diffusion of the interstitial H along the Σ7 (21-30) twin boundary in WC-type TaN by PBEsol (remark: not checked against measurements) → segregation energy referenced to the identical defect in bulk TaN (negative values favor segregation) -1.32 eV